## reaction cyclo[CH(SiCl)CHCHCHCH]* → (Cp)* + SiCl* on Si-terminated ZrSi2(021) (axes c < a < b)
RPBE//rev-vdW-DF2 results
remark: not checked against measurements
energy of reaction with all species adsorbed separately: -0.69 eV

## reaction TiCpCl* → TiCl* + (Cp)* on Al-terminated γ-TiAl(110)
r²SCAN+rVV10//rev-vdW-DF2 results
remark: this method puts whole depositions too far uphill; the energy of spin polarization is rev-vdW-DF2's; the slab's lower magnetic state isn't used
energy of reaction with all species adsorbed separately: 1.66 eV

## amorphous SiO2 with 4.1 OH/nm², reaction O-H* + MoCl5 → O-MoCl4* + HCl at a full inhibitor layer of butylphosphonic acid (bound by BuPO3H2 + OH* → PC4H10O3* + H2O; 3.4 per nm²), less one molecule per cell,, 1.45 nm² supercell
r²SCAN+rVV10 results
remark: not checked against measurements; one patch of a glass that a learned potential made; the slab has a lower form
reaction energy before product desorption, relative to the separated reactants: -0.95 eV

## SiHI3* → SiI3* + H* on C49 TiSi2(021) (Si-terminated, a < c < b setting)
optB88-vdW//rev-vdW-DF2 results
remark: not checked against measurements; the surface itself rearranges; an adsorbate has partly split
energy of reaction with all species adsorbed separately: -1.04 eV